| compound | symmetry | functional | remark | formation energy [eV/atom] |
|---|---|---|---|---|
| SnCSi2O8 | Cmmm, #65 | MACE-MPA-0 (machine-learned potential) | - | -1.47 |
| Hf3SrBa2O9 | Cmmm, #65 | MACE-MPA-0 (machine-learned potential) | - | -3.52 |
| Sn2Pb3S5 | C2/m, #12 | DFT-LDA | doubtful: it includes the strain energy of another functional's geometry | -0.56 |
| ZnPbGeSe4 | I-4, #82 | rev-vdW-DF2 | doubtful: it includes the strain energy of another functional's geometry | -0.33 |
| RhCo3Pt | R3m | DFT-LDA | doubtful: it includes the strain energy of another functional's geometry | 0.10 |
| Pb3NP | Pm-3m, #221 | GGA-PBEsol | - | 0.60 |
| Ge3Si3N8 | P-6 | GGA-PBE | doubtful: it includes the strain energy of another functional's geometry | -0.55 |
| Sn2Mn3Zr3 | P-6m2, #187 | MACE-MPA-0 (machine-learned potential) | - | -0.05 |
| Sr2CoTeO6 | I4/m | GGA-PBEsol | - | -1.90 |
| ordered W0.5Mo0.5Te2 | P21/m, #11 | DFT-LDA | doubtful: it includes the strain energy of another functional's geometry | -0.15 |
| ordered MnGa0.75Al0.25 | Pmmm, #47 | MACE-MPA-0 (machine-learned potential) | - | -0.19 |
| Cr2ThSi2 | I4/mmm, #139 | PET-OMat-S (machine-learned potential) | - | -0.44 |